Simulation summary

| Crystal | Symmetry | System | Functional | Remark | Result |
|---|---|---|---|---|---|
| diamond cubic Si | Fd-3m | platinum–carbon defect pair (Pt_Si–C_i), charge +1, spin 1/2, about Cs symmetry, nucleus: Si with 4 Si at 2.32 to 2.36 Å, 3.29 Å from the atom with the most spin, mean of 2 alike | PBEsol on HSE06 geometries | the isotropic part lacks core polarization | ²⁹Si isotropic hf coupling (A_xx + A_yy + A_zz)/3 -44.4 MHz; silicon-29 dipolar hyperfine coupling constant (A∥ − A_iso)/2 -5.42 MHz |
| bare W(110) surface | - | bis(ethylbenzene)molybdenum adsorbed on a full inhibitor layer of butylphosphonic acid (bound by BuPO3H2 → PC4H10O3* + ½ H2; 5.4 per nm²), less one molecule per cell,, at a gas pressure of 10 Pa, in a 1.48 nm² simulation cell | transition-state theory on rev-vdW-DF2//r2SCAN+rVV10 | not checked against measurements; the reference layer relaxed to a lower form; with estimated vibrations | log10 of the equilibrium fractional coverage of the molecular (non-dissociated) precursor state at 250 °C, ignoring its reactions -10.4 |
| mixed-dimer (2×4) reconstruction of clean GaP(001) | - | reaction AsH3(g) → AsH2* + H* (dissociative adsorption; AsH2 goes to the Ga atom and H to the P atom) at the two atoms of one dimer (bare Ga and bare P), 2.36 nm² supercell | transition-state theory on r2SCAN+rVV10 | this method missed its lab check on barriers | log₁₀ of the rate of crossing the barrier from the gas, per free site, in s⁻¹, at p = 1 Torr and T = 400 °C 0.8; log₁₀ of the rate of crossing the barrier from the gas, per free site, in s⁻¹, at p = 1 Torr and T = 550 °C 1.2; log₁₀ of the rate of crossing the barrier from the gas, per free site, in s⁻¹, at p = 1 Torr and T = 700 °C 1.5; log k (base 10, s⁻¹) referenced to the adsorbed state, T = 400 °C 7.1; log k (base 10, s⁻¹) referenced to the adsorbed state, T = 550 °C 8.1; log k (base 10, s⁻¹) referenced to the adsorbed state, T = 700 °C 8.9 |
| amorphous HfO2 bearing 6.7 OH groups per square nanometer | - | C atom (bonded to 2 H and 2 C) of intact adsorbed EtCOOH, coverage 0.84 × 10¹⁴ cm⁻² | r2SCAN ΔSCF on r2SCAN+rVV10 geometries | its lab check passed, but had no case like this; one small patch, and a learned potential made the glass | C 1s core ionization energy (relative to the vacuum level of the surface with no adsorbate, calibrated using one experimental peak) 290.56 eV |
| amorphous InGaZnO4 with 6.9 OH groups per square nanometer | - | reaction O-H* + O-Hf(NEtMe)3* → (O)2Hf(NEtMe)2* + HNEtMe (later ligand exchange; following O-H* + Hf(NEtMe)4 → O-Hf(NEtMe)3* + HNEtMe; the grafted Hf is bonded to two O of the surface), 1.16 nm² supercell | HSE06-D3(BJ)//r2SCAN+rVV10 | not checked against measurements; may be largely strain; one patch of a glass that a learned potential made | energy change of reaction up to the adsorbed products 0.00 eV |
| IrH(PF3)4 adsorbed on Si-terminated IrSi(011) (axes b < a < c) precovered with 5.1 Cl per nm² | - | supercell area of 1.57 nm² | r2SCAN+rVV10//rev-vdW-DF2 | the same calculation in rev-vdW-DF2 missed its lab check on clean surfaces; it binds differently on the clean surface | adsorption energy relative to that on the clean surface (positive = destabilized) 0.72 eV |
| the reaction CO2* → CO* + O* on Ir(111) precovered with 5.8 O per nm² | - | 1.03 nm² cell | r2SCAN+rVV10//rev-vdW-DF2 | the same calculation in rev-vdW-DF2 missed its lab check on clean surfaces' barriers; the barrier may be too high, as the path starts above the reactants' lowest state | E_a from the adsorbed reactant 0.88 eV; E_a of the reverse step, with the products adsorbed apart as the reference 1.32 eV; apparent activation energy relative to the gas-phase reactant 0.51 eV; TS energy shift, covered minus clean surface, gas-referenced 0.35 eV |
| ZnO | P63mc | I on O's site at the inversion domain boundary of the type IDB* on (10-10), charge +1 | PBEsol on r2SCAN geometries | not checked against measurements | ΔE_seg (site adjacent to the fault plane, nearest position, negative = segregation favored) -0.036 eV; ΔE_seg (most favorable site near the fault, negative = segregation favored) -0.061 eV |
| a Si dangling bond (backed by one Ge, one O and one Si) near the interface of SiO2 on Si0.5Ge0.5(001) strained to Si | - | 0.7 Å into the Si0.5Ge0.5 from interface 2, total charge 0, reaction: Si• + H2 → Si-H + H | LC-ωPBE + transition-state theory with a kT/h prefactor | one path at one site in one model; the released atom ends up bonded, not free; the same calculation in HSE06 missed its lab check | log10(k_forward [s⁻¹]), ZPE included, at 125 °C 4.9; log10(k_forward [s⁻¹]), ZPE included, at 400 °C 8.4 |
| second transition state in the aqueous cleavage of the Ge-Ge bond of GeH(GeH3)(OH)-GeH3 (a cluster model of germanium) by OH⁻ | - | 3 further explicit waters, etchant at 1 mol/L, associative path; at this point: Ge-Ge breaks | B3LYP-D4/C-PCM | - | d(Ge–Ge) for the bond to the leaving group 3.112 Å; magnitude of the imaginary wavenumber 55 cm⁻¹ |
| Mo | Im-3m | Rh on Mo's site at the 1/2⟨111⟩ 71° mixed dislocation, Burgers vector 1/2⟨111⟩, line along ⟨111⟩, glide plane (110), one defect per 8.1 Å of line | r2SCAN on PBEsol geometries | this method missed its lab check in other metals | defect–dislocation binding energy, positive for attraction 0.95 eV |
| α-cristobalite SiO2(101) surface with 4.9 single silanol groups per nm² | - | O atom (in C4H11HfO3; bonded to C and Hf; one of 2 alike) of the adsorbed product of the step O-Hf(OEt)3* + H2O → O-Hf(OH)(OEt)2* + EtOH (earlier: Hf(OEt)4 monomer binds at O-H and loses OEt as EtOH), coverage 0.61 × 10¹⁴ cm⁻² | r2SCAN ΔSCF on r2SCAN+rVV10 geometries | not checked against measurements; the product may have lower forms | core-level O 1s binding-energy shift (relative to O bonded to C and Hf in gaseous Hf(OEt)4) 0.45 eV; initial-state part of the O 1s shift (relative to O bonded to C and Hf in gaseous Hf(OEt)4) 0.99 eV; final-state (screening) part of the O 1s shift (relative to O bonded to C and Hf in gaseous Hf(OEt)4) -0.54 eV |
| Ta-doped t-ZrO2 (P42/nmc) with 12.5% of cation sites substituted and 3.12% of cation sites vacant for charge compensation | - | fully relaxed Zr27Ta4O64 supercell, one special quasi-random structure | r2SCAN+rVV10 | the tetragonal cell is distorted, and is tetragonal only on average | mean Born dynamical charge of Ta 6.37 e; mean Born dynamical charge of Zr 5.46 e; mean Born dynamical charge of O -2.70 e |
| defect of charge +2 consisting of holes self-trapped as a peroxide in an amorphous oxide of indium, gallium and zinc in the atomic ratio 2:1:1 | - | in a few-Å radius around a VBM O site, initial first shell: 1 Zn at 1.98 Å and 3 In at 2.15, 2.17, 2.32 Å | HSE | a learned potential made the glass; not checked against measurements, and a related check on crystals missed; one site in one model | (0/2+) thermodynamic transition level below the conduction band edge 1.12 eV; (0/2+) thermodynamic transition level above the valence band edge 1.00 eV |
| surface reaction NH3(ads) + Br(ads) → NH2(ads) + HBr(ads) on N-terminated ε-TaN(10-11) | - | - | harmonic transition-state theory on rev-vdW-DF2 | this method missed its lab check on barriers; probably too high; only an estimate, as no saddle converged | 200 °C forward rate constant per site at unit coverages, log10(k/s⁻¹) -5.9; 300 °C forward rate constant per site at unit coverages, log10(k/s⁻¹) -2.4; 400 °C forward rate constant per site at unit coverages, log10(k/s⁻¹) 0.1; common logarithm of the rate constant of the back reaction in s⁻¹ per site, at 300 °C and unit coverages 10.0 |
| amorphous In-Ga-O with In:Ga = 1:1 | - | In atom (bonded to 5 O; to 6 O without the defect; 2.40 Å from the defect) at an O vacancy holding one H (charge +1; as H on metal; the missing O was bonded to 3 In and 1 Ga; nearest metals Ga at 1.8 Å, In at 2.3 Å, In at 2.4 Å, Ga at 3.2 Å and In at 3.3 Å) | LAK on r2SCAN geometries | such values missed their lab check, which had only other elements; a learned potential made the glass | ¹¹⁵In quadrupolar coupling constant C_Q -131 MHz |
| AlN glass | - | reaction Al-N + HCl → Al-Cl + H-N of one molecule with one Al-N bond, lowest among the bonds of this kind examined | r2SCAN+rVV10 | this method missed its lab check on reaction energies; a learned potential made the glass; the search is unsure in glasses with a metal; the attacked bond doesn't fully break | energy of reaction from the separated gas molecule and glass, negative when energetically favored -0.74 eV |
| polar orthorhombic HfO2 with Ti substituting for 9.38% of the cations | - | 0 GPa, Hf29Ti3O64 quasirandom supercell, single configuration, single domain, 1-axis on the long axis, 3-axis on the polarization vector as defined from cubic fluorite | r2SCAN+rVV10 | not checked against measurements | 33 component of the piezoelectric strain tensor d -3.1 pm/V; 31 component of the piezoelectric strain tensor d -8.9 pm/V; 32 component of the piezoelectric strain tensor d -2.3 pm/V; 15 component of the piezoelectric strain tensor d -6.3 pm/V; 24 component of the piezoelectric strain tensor d 5.9 pm/V; d33,f piezo coefficient of a clamped thin film (c-axis direction) -5.49 pm/V |
| an isolated pair of neutral Mo and I atoms | - | lowest electronic state found, spin-unrestricted | scalar-relativistic r2SCAN | - | number of spin-up minus spin-down electrons with the atoms 1.4 Å apart 1; number of spin-up minus spin-down electrons with the atoms 1.5 Å apart 1; number of spin-up minus spin-down electrons with the atoms 1.6 Å apart 5; number of spin-up minus spin-down electrons with the atoms 1.8 Å apart 5; number of spin-up minus spin-down electrons with the atoms 2 Å apart 5; number of spin-up minus spin-down electrons with the atoms 2.2 Å apart 5 |
| an isolated pair of neutral O and Ge atoms | - | lowest electronic state found, head-on collision, by centre-of-mass energy | scalar-relativistic MP2 | not checked against measurements | internuclear separation at closest approach for E = 1 eV 1.233 Å; internuclear separation at closest approach for E = 3 eV 1.203 Å; internuclear separation at closest approach for E = 10 eV 1.127 Å; internuclear separation at closest approach for E = 30 eV 1.001 Å; internuclear separation at closest approach for E = 100 eV 0.804 Å; internuclear separation at closest approach for E = 300 eV 0.591 Å |
| transition state of the gas-phase reaction Mo(CO)5 + Si(OH)(CH3)(OSiH3)2 → MoH(OSi(CH3)(OSiH3)2)(CO)5 | - | singlet path; second reactant: a molecular model of a silanol beside a methyl; surface modeled: a low-k organosilicate | ωB97X-D3(BJ) | - | magnitude of the imaginary wavenumber 1191 cm⁻¹; d(C–H) of the additional bond between the reactants 1.67 Å; Mayer bond order of the additional C–H bond between the two reactants 0.21; Hirshfeld partial charge summed over the first reactant's atoms 0.30 e |
| gas-phase dissociative ionization e⁻ + AlCl3(SMe2) → AlCl3 + Me2S⁺ + 2 e⁻ | - | - | r2SCAN-D4//ωB97X-D3(BJ) | not checked against measurements | E_th (thermochemical, 0 K) 9.68 eV |
| monoclinic HfO2(001) on amorphous SiO2 | - | O atom (bonded to 2 Hf at 2.05 to 2.09 Å and 1 La at 2.25 Å; bonded to the added La; 2.0 Å into the monoclinic HfO2 from the interface) at an O vacancy with 2 La in place of 2 Hf beside it (charge 0; 0.9 Å into the monoclinic HfO2 from the interface) in a stack | PBEsol ΔSCF on HSE06 geometries | atoms' shifts narrowly missed their lab check; one small model of the interface; includes a wider rearrangement of the stack | shift in the oxygen 1s binding energy from its average in the interior of the monoclinic HfO2 in the structure without the defect -0.39 eV; initial-state O 1s binding-energy shift with respect to the mean peak position inside the monoclinic HfO2 without the defect -0.39 eV; final-state relaxation contribution to the O 1s BE shift relative to the average for atoms inside pristine monoclinic HfO2 0.00 eV |
| polar orthorhombic (Pca21) Hf0.5Zr0.5O2 with Nb on 12.5% of the cation sites and N on 6.25% of the anion sites | - | stress-free, one quasi-random Hf14Zr14Nb4O60N4 cell, single domain, axis 1 the long one and 3 along the polarization as counted from fluorite | GGA-PBEsol | not checked against measurements | C11 376 GPa; C22 389 GPa; C33 386 GPa; C23 133 GPa; C13 114 GPa; C12 144 GPa |
| hydroxylated (-111) surface of monoclinic ZrO2 with 4.5 bridging OH groups per nm² | - | band of the antisymmetric Si-C stretch of CH3 bonded to Si (mixed with the rock of CH3 bonded to Si; one mode per cell) at the reacting site after the step O-H* + SiMe3(NMe2) → O-SiMe3* + HNMe2, 1.3 nm² surface cell | rev-vdW-DF2 | the product may have lower forms | average interatomic distance in the bonds that stretch 1.881 Å |
| amorphous In-Ga-Zn-O (In:Ga:Zn = 1:3:6) | - | Zn atom (bonded to 5 O; 3.74 Å from the defect) at an O vacancy holding two H (charge +2; as one H on metal and a hydroxyl; the missing O was bonded to 1 In, 1 Ga and 2 Zn; nearest metals Ga at 1.9 Å, Zn at 2.0 Å, Zn at 2.2 Å, In at 3.1 Å and Ga at 3.5 Å) | HSE06 on r2SCAN geometries | such values missed their lab check; a learned potential made the glass | nuclear quadrupole coupling constant C_Q of ⁶⁷Zn 19.2 MHz |
| free pair of neutral yttrium and bismuth atoms | - | lowest state found, impact parameter b = 0, vs. E_cm | scalar-relativistic LDA | not checked against measurements | internuclear separation at closest approach for E = 300 eV 0.995 Å; internuclear separation at closest approach for E = 1000 eV 0.740 Å; internuclear separation at closest approach for E = 3000 eV 0.537 Å |
| amorphous TiO2 with one added Mo atom | - | E_F = (E_VBM + E_CBM)/2 | HSE06 on r2SCAN geometries | not checked against measurements; a learned potential made the glass | q of the most stable charge state 6 e |
| Si2N2O | Cmc21 | O on N's site next to a vacancy of N, charge -1, spin 1/2, about C1 symmetry, nucleus: N with 3 Si at 1.71 to 1.80 Å, 3.77 Å from the atom with the most spin | PBEsol on HSE06 geometries | - | isotropic ¹⁴N hfcc 31.7 MHz; axial part b of the ¹⁴N hyperfine interaction (A∥ = a_iso + 2b) 1.85 MHz; ¹⁴N NQCC -2.16 MHz; spin-up minus spin-down electron count in the atom's Voronoi cell 0.054 electrons |
| an isolated pair of neutral Ca and Cs atoms | - | lowest electronic state found, head-on collision, by centre-of-mass energy | scalar-relativistic Hartree-Fock | not checked against measurements | internuclear separation at closest approach for E = 1000 eV 0.613 Å; internuclear separation at closest approach for E = 3000 eV 0.4214 Å |
| Sc/F co-substituted polar orthorhombic ZrO2, Sc at 3.12% of the cation sublattice and F at 1.56% of the anion sublattice | - | stress-free cell, one SQS of composition Zr31ScO63F, uniform +P to -P reversal, polar ↔ spacer layers | r2SCAN+rVV10 | - | mean anion displacement relative to the cations 0.570 Å; mean effective charge of an anion over its switching displacement -1.95 e |
| rutile SnO2 | - | fluorine–vacancy defect pair (F_O–V_Sn), charge -3, atom: Sn with 5 O at 1.93 to 2.11 Å and 1 F at 2.08 Å, 2.1 Å from the defect | r²SCAN | - | ground-state partial charge on tin from Bader analysis 2.58 e; Bader charge difference Δq of Sn (defective minus pristine crystal) 0.00 e |